Rh(C2H4)Cp adsorbed on Rh(111); r²SCAN+rVV10//rev-vdW-DF2 (remark: the same calculation in rev-vdW-DF2 missed its lab check; the slab's lower magnetic state isn't used); formation energy (against Rh(s), CH4(g) and H2(g)) 6.75 eV
SiOC(CH$_{3}$)(CHC(CH$_{3}$)(O))* on Ru(10$\bar{1}$1); optB88-vdW//rev-vdW-DF2 (remark: the same calculation in rev-vdW-DF2 missed its lab check); formation energy (against CH4(g), H2O(g), SiH4(g) and H2(g)) 1.46 eV